Simulation summary

Task: estimate the r²SCAN result for KMnO6Te in P312.
Answer: net moment 0.22 μB/atom

Task: estimate the r²SCAN result for AlPdTi4 in P4/mmm.
Answer: states at the Fermi level per eV per atom of its element (Ti 3d) 0.67, states at the Fermi level per eV per atom of its element (Pd 4d) 0.20 and states at the Fermi level per eV per atom of its element (Al 3p) 0.23